DFT results

Formula & Symmetry & System & Theory & Remark & log₁₀[D(100 °C)/(m² s⁻¹)] & log₁₀[D(400 °C)/(m² s⁻¹)] & log₁₀[D(800 °C)/(m² s⁻¹)] & Apparent activation energy of the diffusion coefficient at 400 °C [eV] & log10 of the diffusion pre-exponential factor D$_{0}$ (m²/s) at 400 °C \\
\hline
MoN & Pnma & interstitial oxygen diffusion, O replacing N at rest, the N atom expelled, D along [100] (slowest direction) & PBEsol + harmonic transition-state theory on rescaled r2SCAN geometries and vibrations & not checked against measurements; the lowest interstitial has a host atom off its site, which may take a high barrier to reach; in the undisturbed crystal it would dissolve less, bind to vacancies much more strongly and perhaps move faster; the small cell strains the saddle, raising its energy; one saddle of the network is mostly a move of host atoms, with an assumed prefactor; one hop wasn't confirmed by a DFT saddle, so a barrier may be higher; a lower path may have been missed; most of the impurity would be trapped at vacancies, so a measured diffusivity would be lower; reaching this path from the most stable site may cost more & -51.4 & -31.6 & -22.5 & 3.28 & -7.0 \\
Ti$_{2}$AlN & P6$_{3}$/mmc & interstitial fluorine diffusion, direction of maximum diffusivity, which lies in the (001) plane & r2SCAN+rVV10 + harmonic transition-state theory on rescaled r2SCAN geometries and vibrations & not checked against measurements; one saddle of the network is mostly a move of host atoms, with an assumed prefactor & -22.5 & -15.2 & -11.8 & 1.22 & -6.1 \\